According to r2SCAN, Ba2Zn5Al3 (space group P-4m2) has a principal component of the electric field gradient at the barium site of 2.16 ×10²¹ V/m², a quadrupole asymmetry parameter for barium of 0.34, a magnitude of C_Q(Ba) of 12.3 MHz and a highest ν_NQR(Ba) of 6.27 MHz. According to r2SCAN, Pt2As2O7 (space group Fd-3m) has an electron DOS mass m_de of 3.0 m0, a N_C (300 K) of 1.3e+20 cm^-3, an E_CB2 − E_CB1 of 0.00 eV, an effective hole mass of 1.4 m0, a m*_DOS,h of 2.9 m0 and a N_V (300 K) of 1.2e+20 cm^-3.